crystal, space group, functional, average nearest-neighbor distance at the 7-coordinate Ba site [Å]
BaOCl, C2/m, HSE06+D3, 2.904